Simulation summary

Crystal & Case & Functional & Remark & Result \\
\hline
Si(111) with a full layer of Br, one on each top Si atom & etch step (*Si)3SiBr + Cl(g) → Si-Cl-Si, with the radical bridging the two atoms whose bond has parted (Cl• breaking the Si-Si back bond), 1.15 nm² cell & rev-vdW-DF2//r²SCAN+rVV10 & r2SCAN+rVV10 missed its lab check on barriers; a higher saddle may lie on the way; a lower path may exist; any barrier to the etchant's arrival is left out; semilocal DFT tends to lower or remove radicals' barriers; the gas has taken charge in one state, which semilocal DFT tends to put too low; the saddle covers only a later part of the step & activation barrier relative to the adsorbed state 1.04 eV \\
amorphous Si3N4 with 4.3 NH2 and 4.3 NH per nm² & etch step (*N)2(*NH)Si(OH) + H2O(g) + H2O(g) → (*N)2Si(OH)2···*NH2 + H2O(g) (H2O adding across the Si-N back bond (to *NH), with a second H2O as the proton's relay), at the Si that starts bonded to O at 1.64, N at 1.71, N at 1.79 and N at 1.86 Å, 1.16 nm² cell & rev-vdW-DF2//r²SCAN+rVV10 & r2SCAN+rVV10 missed its lab check on barriers; a lower path may exist; its edge-sharing tetrahedra may be unusually reactive; one patch of a glass that a learned potential made; one site of one small amorphous model; other bonds change too; the surface is metastable, as it has a lower form & activation barrier relative to the adsorbed reactants 1.68 eV; relative TS energy (separated reactants = 0) 0.35 eV; activation energy of the reverse reaction starting from the adsorbed products 3.35 eV \\
H/Ge(001)-(2×1) & reaction CH3(g) + H* → CH4(g) (abstraction by a radical) at a surface Ge atom, 2.56 nm² cell & rev-vdW-DF2//r²SCAN+rVV10 & r2SCAN+rVV10 missed its lab check on barriers & activation barrier relative to the adsorbed state -0.02 eV; saddle-point energy relative to the separated reactants -0.15 eV; reverse reaction barrier relative to the adsorbed product state 1.69 eV; energetic span of the reaction path, desorption included (largest rise from any state to a later one) 0.12 eV \\
amorphous SiO2 with 2.1 OSiMe3 and 2.1 OH per nm² & etch step (*O)3Si(OH) + HF(g) + H2O(g) → (*O)3SiF + H2O(g) + H2O(g) (HF replacing OH, with H2O as the proton's relay), at the Si that starts bonded to O at 1.60, O at 1.61, O at 1.62 and O at 1.65 Å, whose 1.62 Å bond breaks, 1.45 nm² cell & HSE06-D3(BJ)//r²SCAN+rVV10 & r2SCAN+rVV10 missed its lab check on barriers; one patch of a glass that a learned potential made; one site of one small amorphous model & activation barrier relative to the adsorbed reactants 0.93 eV; relative TS energy (separated reactants = 0) -0.18 eV; activation energy of the reverse reaction starting from the adsorbed products 0.89 eV; overall reaction barrier, taken as the greatest climb from any state to a later one on the energy profile including desorption 1.12 eV \\
bare AlAs (110) surface & reaction Te(C2H5)2(g) → TeC2H5* + C2H5* (dissociative adsorption; TeC2H5 goes to the As atom and C2H5 to the Al atom) at two bonded surface atoms (bare Al and bare As), 1.36 nm² cell & r²SCAN+rVV10 & this method missed its lab check on barriers & energy barrier relative to the adsorbed reactants 1.63 eV; relative energy of the TS (separated reactants = 0) 0.07 eV; reverse activation energy 1.67 eV \\
amorphous La2O3 & reaction La-O + H2 → La-H + H-O of one molecule with one La-O bond, at the bond with the lowest transition state found & r²SCAN+rVV10 & barely checked against measurements; a learned potential made the glass; probably about 0.2 eV too low, to judge by coupled cluster on molecules; the search is unsure in glasses with a metal; not counting bonds whose product is barely a minimum; the attacked bond doesn't fully break & E$_{a}$ (from the molecule's lowest state next to the bond) 0.10 eV \\
otherwise clean GaAs(110) at ε$_{∥}$ = −3.0% & reaction H* + H* → H2(g) (recombinative desorption) at two bonded surface atoms (Ga-H and As-H), 1.27 nm² cell & r²SCAN+rVV10 & this method missed its lab check on barriers; a higher saddle may lie on the way & activation energy 1.33 eV; reverse reaction barrier relative to the adsorbed product state 1.28 eV \\
a-SiCN:H with 21 at.% H (modeled as Si$_{46}$N$_{32}$C$_{26}$H$_{28}$) & reaction Si-H + H2 → Si-H + H2 of one molecule with one Si-H bond, at the bond with the lowest transition state found & r²SCAN on r²SCAN+rVV10 geometries & barely checked against measurements; the glass is a bond-switching model; this glass's gap and easiest reactions may be those of defects; probably about 0.2 eV too low, to judge by coupled cluster on molecules & E$_{a}$ (from the molecule's lowest state next to the bond) 2.32 eV \\
bare (101) surface of anatase TiO$_{2}$ & reaction SiH(NMe2)3 → SiH(NMe2)2* + NMe2* (dissociative adsorption), 1.16 nm² cell & RPBE//r²SCAN+rVV10 & r2SCAN+rVV10 missed its lab check on barriers & energy barrier relative to the adsorbed reactants 0.83 eV; relative energy of the TS (separated reactants = 0) 1.55 eV; reverse activation energy 0.85 eV; overall activation energy (maximum energy increase from any state to any later state) 1.55 eV \\
LiF surface with (100) orientation & ligand transfer F* + BF2Cl → Cl* + BF3, which hands Cl to a top Li atom (originally bonded to 5 F), 1.18 nm² cell & ωB97M-V//r²SCAN+rVV10 & r2SCAN+rVV10 missed its lab check on barriers; a lower path may exist; the saddle may be that of another motion & activation barrier relative to the adsorbed state 1.77 eV; transition-state energy vs. reactants at infinite separation 0.84 eV; activation energy of the reverse reaction, measured from the adsorbed products 0.48 eV \\
clean Si$_{0.75}$Ge$_{0.25}$(001)-(2×1), coherently strained to the Si lattice constant (−1.0%) & reaction Bi (adatom) + Si (top layer) → Bi (top layer) + Si (adatom) (an adatom's exchange into the top layer), 2.36 nm² cell & RPBE//r²SCAN+rVV10 & not checked against measurements; one random arrangement of the alloy & activation energy 1.28 eV; reverse activation energy 1.24 eV \\
amorphous Ta$_{2}$O$_{5}$ with 4.7 OH/nm² & reaction O-Zr(C5H5)(NMe2)2* + H2O → O-Zr(C5H5)(NMe2)(OH)* + HNMe2 (co-reactant's ligand exchange; following O-H* + ZrCp(NMe2)3 → O-Zr(C5H5)(NMe2)2* + HNMe2; the grafted Zr is bonded to one O of the surface; one surface proton has also moved), 1.27 nm² cell & HSE06-D3(BJ)//r²SCAN+rVV10 & r2SCAN+rVV10 missed its lab check on barriers; a barrierless path may exist; a lower path may exist; one patch of a glass that a learned potential made; the starting surface has a lower form & E$_{a}$ from an intermediate 0.63 eV; saddle-point energy relative to the separated reactants -0.53 eV \\
diamond(100)-(2×1) surface whose dimer atoms each carry one H & etch step (*C)2(*CH)CH → the surface without it + CH2(g) (CH2 leaving, with its neighbour's H), 1.01 nm² cell & HSE06-D3(BJ)//r²SCAN+rVV10 & r2SCAN+rVV10 missed its lab check on barriers; a spin crossing wasn't calculated; for the first to leave a perfect terrace; its electronic state is in doubt; no saddle was found; other bonds change too & activation energy 11.18 eV \\
a-InGaZnO$_{4}$ & reaction Zn-O + NH3 → Zn-NH2 + H-O of one molecule with one Zn-O bond, at one 1.97 Å bond picked as typical, with the attacked Zn bonded to 5 O, and the leaving O to 1 Zn and 3 In at angles of 92°, 115° and 139° to the bond & r²SCAN+rVV10 & barely checked against measurements; a learned potential made the glass; other bonds change too; probably about 0.2 eV too low, to judge by coupled cluster on molecules; the search is unsure in glasses with a metal; includes the molecule's move from another atom, where it may react more easily; the attacked bond doesn't fully break & E$_{a}$ (from the molecule's lowest state next to the bond) 1.87 eV \\
otherwise clean GaN(10-10) with one Al placed in the nearest top site of like kind that is not bonded to the site & reaction NH3(g) + CH3* → NH2* + CH4(g) (exchange with a surface group; the molecule's H atom bonds to the surface group's C atom, and the rest of the molecule stays on the surface) at a surface Ga atom, a neighbouring N bears H, 1.32 nm² cell & r²SCAN+rVV10 & not checked against measurements & activation barrier relative to the adsorbed state 1.55 eV; saddle-point energy relative to the separated reactants -0.49 eV; reverse reaction barrier relative to the adsorbed product state 0.22 eV \\
fluorinated m-HfO$_{2}$(-111), F areal density 18.3 × 10¹⁴ cm⁻² & ligand transfer F* + Si(CH3)3(NMe2) → NMe2* + SiF(CH3)3, which hands NMe2 to a top Hf atom (originally bonded to 5 F and 3 O), 1.31 nm² cell & HSE06-D3(BJ)//r²SCAN+rVV10 & r2SCAN+rVV10 missed its lab check on barriers; a lower path may exist; the starting site has a lower form; the surface is metastable, as it has a lower form & activation barrier relative to the adsorbed state 1.21 eV; transition-state energy vs. reactants at infinite separation 0.48 eV; activation energy of the reverse reaction, measured from the adsorbed products 0.95 eV; effective barrier including desorption, defined as the largest rise from any state to a later state 1.21 eV \\
clean InAs(110) & reaction SbH3(g) → SbH2* + H* (dissociative adsorption; SbH2 goes to the In atom and H to the As atom) at two bonded surface atoms (bare In and bare As), 1.57 nm² cell & RPBE//r²SCAN+rVV10 & r2SCAN+rVV10 missed its lab check on barriers & activation barrier relative to the adsorbed state 0.98 eV; saddle-point energy relative to the separated reactants 0.95 eV; reverse activation energy 0.91 eV \\
adsorbate-free MgO(100) & reaction H2S → SH* + H* (dissociative adsorption), 1.41 nm² cell & r²SCAN+rVV10 & this method missed its lab check on barriers; no saddle was found; the barrier from the intact adsorbed state is unknown & E$_{a}$ from the start of the path 0.00 eV \\
bare Si0.5Ge0.5(100), with buckled dimers (p(2×2)) & etch step CH3F(g) → CH3 (on 1 Ge) + F (on 1 Si) (CH3F breaking its C-F bond), 1.22 nm² cell & HSE06-D3(BJ)//r²SCAN+rVV10 & not checked against measurements; one random arrangement of the alloy & activation barrier relative to the adsorbed reactants 0.33 eV; relative TS energy (separated reactants = 0) -0.01 eV; reverse activation energy 3.00 eV; overall activation energy (maximum energy increase from any state to any subsequent state) 0.33 eV \\
a-GeSe & reaction Ge-Ge + CH3OH → Ge-OCH3 + H-Ge of one molecule with one Ge-Ge bond, at the bond with the lowest transition state found & r²SCAN+rVV10 & barely checked against measurements; a learned potential made the glass; probably about 0.2 eV too low, to judge by coupled cluster on molecules; a higher saddle may lie on the way & E$_{a}$ (from the molecule's lowest state next to the bond) 0.64 eV \\
hydroxylated α-Al2O3(0001), with 15.3 bridging OH per nm² & reaction O-H* + VO(OiPr)3 → O-VO(OiPr)2* + iPrOH (first ligand exchange), 1.37 nm² cell & HSE06-D3(BJ)//r²SCAN+rVV10 & r2SCAN+rVV10 missed its lab check on barriers & activation barrier relative to the adsorbed state 1.16 eV; saddle-point energy relative to the separated reactants -0.48 eV; reverse reaction barrier relative to the adsorbed product state 0.55 eV; energetic span of the reaction path, desorption included (largest rise from any state to a later one) 1.16 eV \\
amorphous Si$_{2}$N$_{2}$O with 1.7 × 10¹⁴ NH$_{2}$/cm², 3.4 × 10¹⁴ OH/cm² and 3.4 × 10¹⁴ NH/cm² & etch step (*O)SiF3 + H2O(g) → *OH + SiF3(OH)(g) (H2O breaking the last Si-O back bond; once the site has reacted with 2 HF; the site also has a dative bond to *NH2), at the Si that starts bonded to F at 1.64, F at 1.64, F at 1.67, N at 1.74 and O at 1.77 Å, whose 1.77 Å bond breaks, 1.18 nm² cell & RPBE//r²SCAN+rVV10 & r2SCAN+rVV10 missed its lab check on barriers; a higher saddle may lie on the way; its edge-sharing tetrahedra may be unusually reactive; one patch of a glass that a learned potential made; one site of one small amorphous model; other bonds change too; the reference surface relaxed to a lower form; the surface is metastable, as it has a lower form & activation barrier relative to the adsorbed reactants 1.93 eV; relative TS energy (separated reactants = 0) 1.64 eV; reverse energy barrier ΔE‡ relative to an intermediate 2.62 eV \\
otherwise hydrogen-covered GaN(0001) surface & reaction H2O(g) + CH3* → OH* + CH4(g) (exchange with a surface group; the molecule's H atom bonds to the surface group's C atom, and the rest of the molecule stays on the surface) at a surface Ga atom, H on three top atoms in four, a neighbouring Ga bears H, 1.05 nm² cell & HSE06-D3(BJ)//r²SCAN+rVV10 & not checked against measurements & activation barrier relative to the adsorbed state 0.91 eV; saddle-point energy relative to the separated reactants -0.42 eV; reverse reaction barrier relative to the adsorbed product state 0.46 eV \\
(000-1) face of 4H-SiC with one hydrogen atom bonded to every surface carbon atom & etch step H(g) → H (on the site's own C), with the surface's Si-C (the named bond) parted, which frees CH4 (the first reaction of H• near the C-Si back bond of (*Si)CH3; once the site has reacted with 2 H2), 0.98 nm² cell & RPBE//r²SCAN+rVV10 & r2SCAN+rVV10 missed its lab check on barriers; another bond may react more easily; on the hexagonally stacked one of this polytype's two terraces; semilocal DFT tends to lower or remove radicals' barriers & activation barrier relative to the adsorbed reactants 0.16 eV; relative TS energy (separated reactants = 0) 0.22 eV; reverse activation energy 3.23 eV; overall activation energy (maximum energy increase from any state to any subsequent state) 0.22 eV \\